First-principles data

According to r2SCAN, Sr2Zn3Ga4Al (space group P-4m2) has a Drude plasma frequency of 5.36 eV, an RMS Fermi velocity of 8.60 ×10⁵ m/s, a product of resistivity and mean free path of 15.4 ×10⁻¹⁶ Ω m², a smallest principal plasma frequency of 4.01 eV, a maximum plasma frequency of 5.91 eV and a resistivity scaling figure of merit ρλ for the best axis of 12.8 ×10⁻¹⁶ Ω m².